Computed values

rev-vdW-DF2 gives an ordered monolayer of the sulfonic acid C6H6O3S (R-SO3H → RSO3* + H*, R = phenyl, H* on a surface anion) on bare rutile SnO2(110) (4.66 molecules per nm², 2 per cell) (remark: not checked against measurements; sensitive to the slab's thickness; not every molecule is bonded to the surface) a reaction energy per molecule relative to the uncoated surface and gas-phase molecules (negative = favorable) of -2.20 eV and a monolayer formation energy per unit area from the uncoated surface and the gas (negative if favourable) of -10.3 eV/nm².

optB88-vdW on rev-vdW-DF2 geometries predicts that an ordered monolayer of the carboxylic acid C8H8O2 (R-COOH → RCOO* + ½ H2, R = benzyl) on bare Cu(100) (4.51 molecules per nm², 2 per cell) (remark: not checked against measurements) has a reaction energy per molecule relative to the uncoated surface and gas-phase molecules (negative = favorable) of -1.61 eV.

r2SCAN+rVV10 on rev-vdW-DF2 geometries gives an ordered monolayer of the thiol C6H6S (R-SH → RS* + H*, R = phenyl, H* on a surface anion) on bare α-Al2O3(1-102) (2.74 molecules per nm², 2 per cell) (remark: not checked against measurements) a reaction energy per molecule relative to the uncoated surface and gas-phase molecules (negative = favorable) of -2.00 eV.

BEEF-vdW on rev-vdW-DF2 geometries predicts that an ordered monolayer of the amine C6H7N (R-NH2 → RNH2*, R = phenyl) on clean rhodium (111) surface (4.02 molecules per nm², 2 per cell) (remark: not checked against measurements) has a reaction energy per molecule relative to the uncoated surface and gas-phase molecules (negative = favorable) of -0.62 eV and a Φ_bare of 5.36 eV.

r2SCAN+rVV10 on rev-vdW-DF2 geometries predicts that an ordered monolayer of the thiol C6H5F9S (R-SH → RS* + ½ H2, R = 1H,1H,2H,2H-perfluorohexyl) on bare Ir(111) (2.24 molecules per nm², 1 per cell) (remark: not checked against measurements; a thicker slab probably binds a little more strongly) has a reaction energy per molecule relative to the uncoated surface and gas-phase molecules (negative = favorable) of -2.43 eV.

r2SCAN+rVV10 on rev-vdW-DF2 geometries predicts that an ordered monolayer of the amine C18H39N (R-NH2 → RNH2*, R = octadecyl) on clean platinum (111) surface (5 molecules per nm², 1 per cell) (remark: not checked against measurements) has a reaction energy per molecule relative to the uncoated surface and gas-phase molecules (negative = favorable) of -2.48 eV and a Φ_bare of 5.84 eV.

r2SCAN+rVV10 on rev-vdW-DF2 geometries gives an ordered monolayer of the alcohol C10H5F17O (R-OH → RO* + H*, R = 1H,1H,2H,2H-perfluorodecyl, H* on a surface anion) on clean AlN(101̄0) surface (3.24 molecules per nm², 1 per cell) (remark: not checked against measurements) a reaction energy per molecule relative to the uncoated surface and gas-phase molecules (negative = favorable) of -4.16 eV.

BEEF-vdW on rev-vdW-DF2 geometries predicts that an ordered monolayer of the phosphonic acid C11H23O3P (R-PO(OH)2 → RPO3H* + ½ H2, R = undec-10-enyl) on clean nickel (111) surface (3.21 molecules per nm², 1 per cell) (remark: not checked against measurements) has a reaction energy per molecule relative to the uncoated surface and gas-phase molecules (negative = favorable) of -1.64 eV and a Φ_bare of 5.28 eV.

BEEF-vdW on rev-vdW-DF2 geometries gives an ordered monolayer of the carboxylic acid C8H8O2 (R-COOH → RCOO* + H*, R = benzyl, H* on a surface anion) on clean monoclinic ZrO₂(1̄11) (2.25 molecules per nm², 1 per cell) (remark: not checked against measurements) a reaction energy per molecule relative to the uncoated surface and gas-phase molecules (negative = favorable) of -2.35 eV.

rev-vdW-DF2 predicts that an ordered monolayer of the carboxylic acid C12H24O3 (R-COOH → RCOO* + H*, R = 11-hydroxyundecyl, H* on a surface anion) on bare anatase TiO2(101) (3.45 molecules per nm², 2 per cell) (remark: not checked against measurements) has a reaction energy per molecule relative to the uncoated surface and gas-phase molecules (negative = favorable) of -2.16 eV and a monolayer formation energy per unit area from the uncoated surface and the gas (negative if favourable) of -7.4 eV/nm².

rev-vdW-DF2 gives an ordered monolayer of the alkyne C10H18 (R-C≡CH → RCC* + ½ H2, R = octyl) on bare Al(111) (3.63 molecules per nm², 1 per cell) (remark: not checked against measurements; a thicker slab binds a little more weakly) a reaction energy per molecule relative to the uncoated surface and gas-phase molecules (negative = favorable) of -1.13 eV and a monolayer formation energy per unit area from the uncoated surface and the gas (negative if favourable) of -4.1 eV/nm².

optB88-vdW on rev-vdW-DF2 geometries gives an ordered monolayer of the thiol C11H24OS (R-SH → RS* + H*, R = 11-hydroxyundecyl, H* on a surface anion) on clean wurtzite ZnO(101̄0) slab (2.98 molecules per nm², 1 per cell) (remark: not checked against measurements) a reaction energy per molecule relative to the uncoated surface and gas-phase molecules (negative = favorable) of -3.24 eV.

r2SCAN+rVV10 on rev-vdW-DF2 geometries predicts that an ordered monolayer of the phosphonic acid C6H2F5O3P (R-PO(OH)2 → RPO3H* + H*, R = pentafluorophenyl, H* on a surface anion) on clean monoclinic HfO₂(001) (3.79 molecules per nm², 2 per cell) (remark: not checked against measurements; the surface may rebuild to a lower form; protons moved, so the layer isn't quite the equation's product; includes a rearrangement of the surface) has a reaction energy per molecule relative to the uncoated surface and gas-phase molecules (negative = favorable) of -4.19 eV.

r2SCAN+rVV10 on rev-vdW-DF2 geometries predicts that an ordered monolayer of the alcohol C8H18O (R-OH → RO* + H*, R = octyl, H* on a surface anion) on bare rutile GeO2(110) (3.74 molecules per nm², 2 per cell) (remark: not checked against measurements; sensitive to the slab's thickness; protons moved, so the layer isn't quite the equation's product) has a reaction energy per molecule relative to the uncoated surface and gas-phase molecules (negative = favorable) of -2.23 eV.

BEEF-vdW on rev-vdW-DF2 geometries predicts that an ordered monolayer of the thiol C4H10S (R-SH → RS* + ½ H2, R = butyl) on bare θ-TaN(0001), Ta termination (5.38 molecules per nm², 2 per cell) (remark: not checked against measurements; the uncoated surface has a lower, rebuilt form) has a reaction energy per molecule relative to the uncoated surface and gas-phase molecules (negative = favorable) of -2.46 eV.

BEEF-vdW on rev-vdW-DF2 geometries gives an ordered monolayer of the sulfonic acid C18H38O3S (R-SO3H → RSO3* + ½ H2, R = octadecyl) on clean TiN(100) surface (3.74 molecules per nm², 1 per cell) (remark: not checked against measurements) a reaction energy per molecule relative to the uncoated surface and gas-phase molecules (negative = favorable) of -3.06 eV and a Φ_bare of 3.15 eV.